DFT results

Q: What does r2SCAN+rVV10//rev-vdW-DF2 give for the surface reaction SiCl4* → SiCl3* + Cl* over CoSi(100) (Co/Si termination) at a Me-amd coverage of 3.2 per nm² (1.56 nm² cell, Me-amd: N,N'-dimethylacetamidinate) (remark: the same calculation in rev-vdW-DF2 missed its lab check on clean surfaces' barriers; the layer has a lower arrangement that the search missed; the barrier may be too low, as DFT didn't follow the whole path; a lower path may have been missed; any barrier to entering the layer is left out; the slab's lower magnetic state isn't used)?
A: The energy of the transition state relative to the gas-phase reactant is 0.03 eV.

Q: What does r2SCAN+rVV10 give for polar Pca2₁ ZrO2 with cation-site fractions of 6.25% Sc and 3.12% Mo (cell relaxed to zero stress, single Zr29Sc2MoO64 SQS, all units switched together through Pbcm, oxygen penetrating the cation planes) (remark: not checked against measurements)?
A: The switching barrier is 127.3 meV per formula unit, the energy of the reversed state relative to the start, with the dopants left in place is 2.0 meV per formula unit and the spontaneous polarization (half the charge switched along c) is 67.5 μC/cm².